{"formula": "Mg and Ge co-doped wurtzite GaN (16.7% and 16.7% of cation sites, respectively)", "case": "fully relaxed, single Ga32Mg8Ge8N48 SQS, single domain", "xc": "r2SCAN", "remark": "not checked against measurements", "piezoelectric constant e33 [C/m²]": 0.81, "piezoelectric constant e31 [C/m²]": -0.41, "piezoelectric constant e15 [C/m²]": -0.28, "piezoelectric constant e31,f of a clamped film [C/m²]": -0.63}
{"formula": "Sn-doped polar orthorhombic Hf0.5Zr0.5O2 (Pca2₁) with Sn on 6.25% of cation sites", "case": "biaxially strained (+2%) (001) film, one Hf15Zr15Sn2O64 special quasi-random supercell, monodomain state, direction 1 the long axis and direction 3 the polar axis, with P measured from fluorite", "xc": "r2SCAN+rVV10", "remark": "not checked against measurements", "piezoelectric constant e33 [C/m²]": -2.41, "piezoelectric constant e31 [C/m²]": -3.59, "piezoelectric constant e32 [C/m²]": -2.18, "piezoelectric constant e15 [C/m²]": -0.62, "piezoelectric constant e24 [C/m²]": 0.44}
{"formula": "wurtzite GaN with Mg on 4.17% of the cation sites and Si on 4.17% of the cation sites", "case": "stress-free, one quasi-random Ga44Mg2Si2N48 cell, single domain", "xc": "PBEsol", "remark": "not checked against measurements", "piezoelectric constant e33 [C/m²]": 0.78, "piezoelectric constant e31 [C/m²]": -0.44, "piezoelectric constant e15 [C/m²]": -0.30, "piezoelectric constant e31,f of a clamped film [C/m²]": -0.63}
{"formula": "Ti-doped polar orthorhombic HfO2 (Pca2₁) with Ti on 6.25% of cation sites", "case": "biaxially strained (+1%) (111) film, one Hf30Ti2O64 special quasi-random supercell, monodomain state, direction 1 the long axis and direction 3 the polar axis, with P measured from fluorite", "xc": "r2SCAN+rVV10", "remark": "not checked against measurements", "piezoelectric constant e33 [C/m²]": -1.83, "piezoelectric constant e31 [C/m²]": -3.03, "piezoelectric constant e32 [C/m²]": -2.09, "piezoelectric constant e15 [C/m²]": -0.54, "piezoelectric constant e24 [C/m²]": 0.54}
{"formula": "wurtzite Al0.75Sc0.25N:Zr with 6.25% cation-site substitution and 2.08% of cation sites vacant for charge compensation", "case": "(0001) film, biaxial strain ε = +1%, one Al32Sc12Zr3N48 quasirandom cell, no domain walls", "xc": "PBEsol", "remark": "not checked against measurements", "piezoelectric constant e33 [C/m²]": 3.25, "piezoelectric constant e31 [C/m²]": -0.70, "piezoelectric constant e15 [C/m²]": -0.16, "piezoelectric constant e31,f of a clamped film [C/m²]": -3.09}
{"formula": "Pca2_1 Hf0.5Zr0.5O2:Nb with 12.5% Nb and 3.12% charge-compensating vacancies, both on the cation sublattice", "case": "stress-free, one Zr14Hf13Nb4O64 SQS, monodomain, 1 = long axis, 3 = polarization direction with fluorite as the nonpolar reference", "xc": "HSE06", "remark": "not checked against measurements", "piezoelectric constant e33 [C/m²]": -1.79, "piezoelectric constant e31 [C/m²]": -3.59, "piezoelectric constant e32 [C/m²]": -2.36, "piezoelectric constant e15 [C/m²]": -0.52, "piezoelectric constant e24 [C/m²]": 0.40}
{"formula": "wurtzite AlN alloyed with La at 8.33% of cation sites, where La-containing and La-free basal cation planes alternate", "case": "fully relaxed Al44La4N48 supercell, single-domain", "xc": "PBEsol", "remark": "not checked against measurements", "piezoelectric constant e33 [C/m²]": 1.38, "piezoelectric constant e31 [C/m²]": -0.59, "piezoelectric constant e15 [C/m²]": -0.51, "piezoelectric constant e31,f of a clamped film [C/m²]": -1.01}
{"formula": "La-substituted wurtzite Al0.75Sc0.25N (8.33% cation-site substitution)", "case": "(0001) film, biaxial strain ε = +2%, one Al32Sc12La4N48 quasirandom cell, no domain walls", "xc": "LDA", "remark": "not checked against measurements", "piezoelectric constant e33 [C/m²]": 3.13, "piezoelectric constant e31 [C/m²]": -0.70, "piezoelectric constant e15 [C/m²]": -0.34, "piezoelectric constant e31,f of a clamped film [C/m²]": -2.84}
{"formula": "Er-doped polar orthorhombic HfO2 (Pca2₁) with Er on 6.25% of cation sites and charge-compensating vacancies on 1.56% of O sites", "case": "biaxially strained (-2%) (111) film, one Hf30Er2O63 special quasi-random supercell, monodomain state, direction 1 the long axis and direction 3 the polar axis, with P measured from fluorite", "xc": "r2SCAN", "remark": "not checked against measurements", "piezoelectric constant e33 [C/m²]": -1.41, "piezoelectric constant e31 [C/m²]": -1.09, "piezoelectric constant e32 [C/m²]": -1.40, "piezoelectric constant e15 [C/m²]": -0.13, "piezoelectric constant e24 [C/m²]": 0.69}
{"formula": "La-doped, O-deficient Pca2_1 HfO2 with La on 6.25% of cation sites and O vacancies on 1.56% (charge-compensating) plus 3.12% (uncompensated) of the O sites", "case": "stress-free, one Hf30La2O61 SQS, monodomain, 1 = long axis, 3 = polarization direction with fluorite as the nonpolar reference", "xc": "r2SCAN+rVV10", "remark": "not checked against measurements", "piezoelectric constant e33 [C/m²]": -1.57, "piezoelectric constant e31 [C/m²]": -1.43, "piezoelectric constant e32 [C/m²]": -1.44, "piezoelectric constant e15 [C/m²]": -0.20, "piezoelectric constant e24 [C/m²]": 0.60}
{"formula": "Li and Nb co-doped wurtzite GaN (16.7% and 16.7% of cation sites, respectively)", "case": "fully relaxed, single Ga32Li8Nb8N48 SQS, single domain", "xc": "r2SCAN+rVV10", "remark": "not checked against measurements; the gap is narrow, which makes responses unsure", "piezoelectric constant e33 [C/m²]": 1.14, "piezoelectric constant e31 [C/m²]": -0.38, "piezoelectric constant e15 [C/m²]": -0.22, "piezoelectric constant e31,f of a clamped film [C/m²]": -0.88}
{"formula": "Sc-doped polar orthorhombic HfO2 (Pca2₁) with Sc on 6.25% of cation sites and charge-compensating vacancies on 1.56% of O sites", "case": "biaxially strained (+3%) (001) film, one Hf30Sc2O63 special quasi-random supercell, monodomain state, direction 1 the long axis and direction 3 the polar axis, with P measured from fluorite", "xc": "LDA", "remark": "not checked against measurements", "piezoelectric constant e33 [C/m²]": -2.21, "piezoelectric constant e31 [C/m²]": -2.87, "piezoelectric constant e32 [C/m²]": -1.78, "piezoelectric constant e15 [C/m²]": -0.59, "piezoelectric constant e24 [C/m²]": 0.40}
{"formula": "Be and Sn co-doped wurtzite AlN (4.17% and 4.17% of cation sites, respectively)", "case": "fully relaxed, single Al44Be2Sn2N48 SQS, single domain", "xc": "PBEsol", "remark": "not checked against measurements", "piezoelectric constant e33 [C/m²]": 1.57, "piezoelectric constant e31 [C/m²]": -0.63, "piezoelectric constant e15 [C/m²]": -0.34, "piezoelectric constant e31,f of a clamped film [C/m²]": -1.10}
{"formula": "La-substituted wurtzite GaN (8.33% cation-site substitution)", "case": "(0001) film, biaxial strain ε = -1%, one Ga44La4N48 quasirandom cell, no domain walls", "xc": "LDA", "remark": "not checked against measurements", "piezoelectric constant e33 [C/m²]": 0.86, "piezoelectric constant e31 [C/m²]": -0.61, "piezoelectric constant e15 [C/m²]": -0.46, "piezoelectric constant e31,f of a clamped film [C/m²]": -0.89}
{"formula": "ZrO2:Si in the polar orthorhombic phase at 6.25% cation substitution, the dopants filling adjacent (010) cation planes in turn", "case": "fully relaxed Zr30Si2O64 supercell, single-domain, x_1 along the long axis and x_3 along P, with P referenced to fluorite", "xc": "HSE06", "remark": "not checked against measurements", "piezoelectric constant e33 [C/m²]": -1.93, "piezoelectric constant e31 [C/m²]": -1.84, "piezoelectric constant e32 [C/m²]": -1.43, "piezoelectric constant e15 [C/m²]": -0.34, "piezoelectric constant e24 [C/m²]": 1.10}
{"formula": "wurtzite GaN with Lu on 16.7% of the cation sites", "case": "(0001) film at 0% biaxial strain, one quasi-random Ga40Lu8N48 cell, single domain", "xc": "PBEsol", "remark": "not checked against measurements", "piezoelectric constant e33 [C/m²]": 1.21, "piezoelectric constant e31 [C/m²]": -0.50, "piezoelectric constant e15 [C/m²]": -0.29, "piezoelectric constant e31,f of a clamped film [C/m²]": -0.97}